{"formula": "monoclinic HfO2", "sg": "P2_1/c", "case": "pair made of interstitial Cu and Sc at the Hf position, charge state -2", "xc": "r²SCAN", "Bader charge of Hf (one atom 4.0 Å from the defect's centre) [e]": 2.56, "Bader charge of O (one atom 4.1 Å from the defect's centre) [e]": -1.36, "Bader charge of O (one atom 5.5 Å from the defect's centre) [e]": -1.30, "Bader charge of Hf (one atom 5.6 Å from the defect's centre) [e]": 2.63, "Bader charge of Hf (one atom 5.9 Å from the defect's centre) [e]": 2.64}